transition-state theory on optB88-vdW//r2SCAN+rVV10 predicts that HfI4 adsorbed on a full inhibitor layer of butylphosphonic acid (bound by BuPO3H2 + OH* → PC4H10O3* + H2O; 3.3 per nm²), less one molecule per cell, on amorphous HfO₂ with 6.7 OH/nm² (at a gas pressure of 10 Pa, in a 1.19 nm² simulation cell) (remark: not checked against measurements; one patch of a glass that a learned potential made; with estimated vibrations) has a log10 θ_eq of the intact molecule at 250 °C, neglecting reactions of -0.1.
transition-state theory on optB88-vdW//r2SCAN+rVV10 predicts that bis(ethylcyclopentadienyl)ruthenium adsorbed on a full inhibitor layer of (3-aminopropyl)triethoxysilane (bound by APTES + H* → SiC7H18NO2* + C2H6O; 1.4 per nm²) on amorphous SiO₂ with 4.1 OH/nm² (at a gas pressure of 10 Pa, in a 1.45 nm² simulation cell) (remark: not checked against measurements; one patch of a glass that a learned potential made; the slab has a lower form; with estimated vibrations) has a log10 θ_eq of the intact molecule at 250 °C, neglecting reactions of -4.4.
transition-state theory on r2SCAN+rVV10 gives MoOF4 adsorbed on amorphous Al₂O₃ with 7.2 OH/nm² (at a gas pressure of 10 Pa, in a 1.11 nm² simulation cell) (remark: not checked against measurements; one patch of a glass that a learned potential made; the reference surface relaxed to a lower form; the slab has a lower form) a log10 θ_eq of the intact molecule at 250 °C, neglecting reactions of 0.0.
transition-state theory on rev-vdW-DF2//r2SCAN+rVV10 predicts that dichlorobis(cyclopentadienyl)hafnium adsorbed on a full inhibitor layer of butanethiol (bound by BuSH → C4H9S* + ½ H2; 5.7 per nm²) on Ru(0001) (clean surface) (at a gas pressure of 10 Pa, in a 1.57 nm² simulation cell) (remark: not checked against measurements; with estimated vibrations) has a log10 θ_eq of the intact molecule at 250 °C, neglecting reactions of -9.8.
transition-state theory on rev-vdW-DF2//r2SCAN+rVV10 predicts that tetrakis(tert-butoxo)hafnium adsorbed on a full inhibitor layer of butylphosphonic acid (bound by BuPO3H2 → PC4H10O3* + ½ H2; 5.4 per nm²), less one molecule per cell, on W(110) (clean surface) (at a gas pressure of 10 Pa, in a 1.48 nm² simulation cell) (remark: not checked against measurements; the reference layer relaxed to a lower form; with estimated vibrations) has a log10 θ_eq of the intact molecule at 250 °C, neglecting reactions of -11.3.
transition-state theory on optB88-vdW//r2SCAN+rVV10 predicts that isopropoxodimethylaluminium adsorbed on amorphous Si₃N₄ with surface densities of 4.3 NH₂ and 4.3 NH per nm² (at a gas pressure of 10 Pa, in a 1.16 nm² simulation cell) (remark: not checked against measurements; one patch of a glass that a learned potential made; the slab has a lower form) has a log10 θ_eq of the intact molecule at 250 °C, neglecting reactions of 0.0.
transition-state theory on rev-vdW-DF2//r2SCAN+rVV10 predicts that tricarbonyl(2,3-dimethylbutadiene)ruthenium adsorbed on a full inhibitor layer of aniline (bound by aniline → C6H6N* + ½ H2; 4.5 per nm²) on bare TiN(100) (1.78 nm² cell, gas at 10 Pa) (remark: not checked against measurements; its electronic state is in doubt; with estimated vibrations) has a log10 θ_eq of the intact molecule at 250 °C, neglecting reactions of -11.8.
transition-state theory on r2SCAN+rVV10 gives H2O adsorbed on a full inhibitor layer of acetic acid (bound by AcOH → C2H3O2* + ½ H2; 6.7 per nm²) on Cu(111) (clean surface) (at a gas pressure of 10 Pa, in a 1.48 nm² simulation cell) (remark: this method missed its lab check on layers' densities and losses; includes a rearrangement of the surface) a log10 θ_eq of the intact molecule at 250 °C, neglecting reactions of -8.6.